DFT results

NiAs-type barium monoxide / a fit to the RPA's screening (on r2SCAN's bands) / range-separation parameter 1.35 Å⁻¹
Al<sub>9</sub>HfTb<sub>2</sub> [P4/mmm, No. 123], (112) face / r2SCAN / surface energy γ 1.19 J/m2
InHg<sub>3</sub>I<sub>4</sub> [Cmcm, No. 63], (021) face / r2SCAN+rVV10 / surface energy γ 0.24 J/m2
ordered CdGeAs<sub>1.5</sub>P<sub>0.5</sub> [C2, No. 5] / r2SCAN+rVV10 / theoretical density 5.37 g cm⁻³ / formation energy ΔE<sub>cp</sub> relative to the most competing phases 2 meV/atom / cohesive energy (E<sub>coh</sub>) 3.08 eV atom⁻¹
Sn2P2S6 [P21/c] / r2SCAN / net magnetization 0.00 μ_B/atom
PbHgS [P21/m] / r2SCANh / calculated minimum vertical gap between the valence and conduction bands 1.65 eV / calculated band gap including spin-orbit coupling 1.08 eV / theoretical density 7.92 g cm⁻³ / formation energy ΔE<sub>cp</sub> relative to the most competing phases 118 meV/atom
Cu<sub>4</sub>BaS<sub>4</sub> [I4/m, No. 87] / r2SCAN / V/N 18.8 Å³ per atom
Ni<sub>3</sub>Zr<sub>2</sub>Si [P6<sub>3</sub>/mmc, No. 194], (11-22) face, spin-unpolarized / PBEsol / WF 4.13 eV
Co<sub>5</sub>Fe<sub>5</sub>Mo<sub>2</sub>Y [P-1, No. 2] / r2SCAN / incompressibility 156 GPa
ordered Ba<sub>1.5</sub>Sr<sub>1.5</sub>SbN [R-3m, No. 166] / the study of doping limits (r2SCAN, against HSE06's band edges) / p-type Fermi-level pinning energy above the valence-band maximum 0.48 eV / upper limit of the Fermi level under n-type doping, measured down from the CBM -0.50 eV
Ga<sub>3</sub>NbZr<sub>4</sub> [I4/mcm, No. 140] / r2SCAN / theoretical density 7.17 g cm⁻³ / formation energy ΔE<sub>cp</sub> relative to the most competing phases 1 meV/atom / cohesive energy (E<sub>coh</sub>) 5.28 eV atom⁻¹ / D(E<sub>F</sub>) 0.64 per eV per atom
Zn2GeO4 [R-3], (21-31) surface / r2SCAN / ionisation energy 6.79 eV
ZrMo2Al4 [I4/mmm], (101) surface / r2SCAN / surface energy γ 1.88 J/m2
ZnCd<sub>2</sub>Se<sub>3</sub> [Imm2, No. 44] / derived from HSE06, and from the study of doping limits (r2SCAN, against HSE06's band edges) / width of the Fermi-level window between the doping limits 2.67 eV
Al<sub>4</sub>B<sub>6</sub>O<sub>15</sub> [R3, No. 146], neutral aluminum monovacancy / r2SCAN+rVV10 / net moment change per monovacancy (ΔM<sub>vac</sub>) 1 Bohr magnetons
Co<sub>3</sub>Cr<sub>3</sub>Ta<sub>6</sub>C<sub>2</sub> [Imm2, No. 44] / r2SCAN / maximum local magnetic moment 1.65 Bohr magnetons / magnetization 0.31 T / magnitude of the spin polarisation of the Fermi-level density of states 12 %
SnIn<sub>2</sub>Sc [P4/mmm, No. 123] / r2SCAN / incompressibility 65 GPa
Zr3InC [Cmcm], (011) surface / r2SCAN / WF 3.60 eV
Na<sub>4</sub>TeO<sub>5</sub> [P-1, No. 2] / r2SCAN / formation enthalpy -1.70 eV atom⁻¹
BaSr7Al12O24Se2 [R3m], (12-32) surface / r2SCAN / surface energy γ 1.31 J/m2
rhombohedral cadmium monouranate / HSE06 / calculated minimum vertical gap between the valence and conduction bands 3.78 eV
CaMg4Pd2 [P42/mnm], (100) surface / RPBE / RPBE-calculated hydrogen adsorption energy ΔE_H* -0.35 eV / RPBE E<sub>ad</sub>(CO) -0.719 eV / E<sub>ads</sub>(H) − E<sub>ads</sub>(CO) (RPBE) 0.37 eV
HgAg<sub>2</sub>SiSe<sub>2</sub>S<sub>2</sub> [C2, No. 5] / r2SCAN / formation enthalpy -0.37 eV atom⁻¹
GaY<sub>2</sub>As [Cmcm, No. 63] / r2SCAN+rVV10 / formation enthalpy -1.29 eV atom⁻¹